We ran r2SCAN on gamma-Ca₂GeO₄ and found that its K/μ is 1.94, its vl is 6.64 km/s, its shear wave velocity is 3.67 km/s, its average acoustic velocity is 4.09 km/s, its Debye temperature (ΘD) is 500 K and its minimum lattice thermal conductivity is 1.3 W/(m·K). When Er₃SmLi₄Se₈ (#166) is calculated with r2SCAN, the mh* (ab plane) is 1.8 m_0 and the hole effective mass along the c axis is 0.36 m_0. When Al₄IrSr (#63) is calculated with r2SCAN, the unscreened intraband plasma energy is 4.52 eV, the smallest principal Drude plasma energy ħω_p is 3.42 eV, the lowest plasmon energy ħω_pl is 14.88 eV, the plasmonic FOM (−Re ε/Im ε) at 633 nm is 0.57, the fraction of incident sunlight absorbed by an opaque specimen is 34 % and the light transmittance τv of a 10 nm layer is 31 %. We ran r2SCAN on GaZn₂Au₄Sr₂ (#139) and found that its minimum Au–Ga interatomic distance is 2.60 Å, its minimum Au–Zn interatomic distance is 2.68 Å and its minimum Sr–Au interatomic distance is 3.22 Å. When K2NpBr2Cl4 (I4/mmm) is calculated with r2SCAN+U, the electric field gradient Vzz at K is 0.26 ×10²¹ V/m², the EFG asymmetry parameter η at the K site is 0.00, the magnitude of the K quadrupole coupling constant is 0.374 MHz, the frequency of the uppermost K NQR line is 0.187 MHz, the electric field gradient Vzz at Br is 5.81 ×10²¹ V/m² and the EFG asymmetry parameter η at the Br site is 0.00. When MgSrRb₂H₆ (#225) is calculated with r2SCAN shifted to the HSE06 gap, the RI (long-wavelength limit) is 1.73, the ε∞ is 3.01, the index of refraction at 589 nm is 1.78, the Abbe number is 22, the optical absorption edge at 1 μm⁻¹ (direct transitions only) is 4.33 eV and the computed absorption onset relative to the band gap is 0.39 eV. When Hg₂NaCs₃H₈ (#164) is calculated with r2SCAN, the electric field gradient Vzz at Na is -0.044 ×10²¹ V/m², the EFG asymmetry parameter η at the Na site is 0.00, the magnitude of the Na quadrupole coupling constant is 0.110 MHz and the frequency of the uppermost Na NQR line is 0.055 MHz. We ran r2SCAN+rVV10 on K3BSe3 (C2/c) and found that its hole mass along the b-axis is 1.6 m_0, its mh* (∥ a) is 1.9 m_0 and its effective hole mass along the ab-plane normal is 8.7 m_0. When UMnTl₂Cl₈ (#10) is calculated with r2SCAN+U+rVV10, the minimum Mn–Cl interatomic distance is 2.37 Å, the minimum U–Cl interatomic distance is 2.60 Å and the minimum Tl–Cl interatomic distance is 3.09 Å. When Li2BeF4 (R-3) is calculated with r2SCAN, the E_above_hull is 0.0 meV/atom, the E_coh is 4.83 eV atom⁻¹ and the volumetric mass density is 2.19 g/cc. When VTiCaO₅ (#15) is calculated with r2SCAN+U, the computed minimum direct band gap is 0.41 eV. We ran r2SCAN on Ga₃PSe₃ (#31) and found that its band-gap shift per unit pressure is 57.7 meV/GPa, its computed volumetric deformation potential of the energy gap is -2.60 eV, its computed dE_g^dir/d ln V is -2.60 eV and its bulk modulus of elasticity is 45.0 GPa. When OsNa₃N₂ (#14) is calculated with r2SCAN, the computed minimum direct band gap is 1.01 eV and the computed band gap with SOC is 0.85 eV. When Pt₂RhTa (#38) is calculated with r2SCAN, the elastic constant C44 is 135 GPa, the elastic constant C55 is 90.1 GPa and the elastic constant C66 is 89.1 GPa. We ran r2SCAN+U on Fe₂CaBa₃O₉ (#194) and found that its me* (DOS) is 10 m_0, its conduction band effective density of states Nc at 300 K is 8.1e+20 cm^-3, its energy difference from the first conduction band to the next with the same spin is 0.00 eV, its effective hole mass is 2.8 m_0, its effective hole mass for density of states calculations is 2.6 m_0 and its VB effective density of states at 300 K is 1e+20 cm^-3. When PtIrRuTa (#47) is calculated with r2SCAN, the plasma frequency is 5.34 eV, the Fermi velocity vF (rms) is 6.74 ×10⁵ m/s, the resistivity–mean free path product (ρλ) is 12.1 ×10⁻¹⁶ Ω m², the minimum plasma frequency is 4.80 eV, the maximum plasma energy ħω_p is 5.89 eV and the ρ0λ along the best axis is 9.79 ×10⁻¹⁶ Ω m². We ran r2SCAN on Y₂Ge₃ (#71) and found that its rigidity modulus is 51.4 GPa, its modulus of elasticity is 127 GPa, its transverse contraction ratio is 0.24, its volumetric mass density is 6.03 g/cc, its bulk modulus of elasticity is 78.8 GPa and its elastic anisotropy (universal index) is 0.25. When ScAg₇F₁₂ (#148) is calculated with r2SCAN (remark: metallic, and in good metals electrons carry most of the heat), the K/μ is 5.40, the vl is 3.54 km/s, the shear wave velocity is 1.36 km/s, the average acoustic velocity is 1.55 km/s, the Debye temperature (ΘD) is 188 K and the minimum lattice thermal conductivity is 0.58 W/(m·K). We ran r2SCAN on TaIr2Cu (I4/mmm) and found that its electric field gradient Vzz at Ta is -9.21 ×10²¹ V/m², its EFG asymmetry parameter η at the Ta site is 0.00, its magnitude of the Ta quadrupole coupling constant is 706 MHz, its frequency of the uppermost Ta NQR line is 151 MHz, its electric field gradient Vzz at Cu is -2.07 ×10²¹ V/m² and its EFG asymmetry parameter η at the Cu site is 0.00. We ran r2SCAN on Ir₃Fe (#44) and found that its largest magnetic moment from the spin density integrated over an atomic sphere is 3.27 μ_B. When Rb2CuAgH4 (Fddd) is calculated with r2SCAN, the me* is 0.40 m_0. We ran r2SCAN on InPO₄ (#141) and found that its E_above_hull is 38 meV/atom, its E_coh is 5.07 eV atom⁻¹ and its volumetric mass density is 5.28 g/cc. Experiment gives InPO4 (Cmcm) a density of 4.9 g/cm³. We ran r2SCAN on Ca2Pt3InGe4 (P-4m2) and found that its plasma frequency is 5.08 eV, its Fermi velocity vF (rms) is 7.26 ×10⁵ m/s, its resistivity–mean free path product (ρλ) is 14.4 ×10⁻¹⁶ Ω m², its minimum plasma frequency is 4.29 eV, its maximum plasma energy ħω_p is 5.44 eV and its ρ0λ along the best axis is 12.8 ×10⁻¹⁶ Ω m². We ran r2SCAN on AlGa₄Ni₃La₂ (#115) and found that its mean atoms-in-molecules (AIM) basin volume for La is 21.4 Å3, its mean atoms-in-molecules (AIM) basin volume for Ni is 16.8 Å3, its mean atoms-in-molecules (AIM) basin volume for Ga is 19.0 Å3 and its mean atoms-in-molecules (AIM) basin volume for Al is 11.2 Å3.